DFT results

Pb/1H-WS2 free-standing monolayer with two adjacent top-face S monovacancies (one Pb atom) (as adsorbed, bottom-side approach) was studied in r2SCAN+rVV10, where its Bader charge on the Pb atom equals 0.69 e, its Hirshfeld magnetic moment of Pb equals 0.68 μB, its net magnetic moment (spin) equals 0.0 μB and its shortest lead–sulfur distance equals 2.74 Å.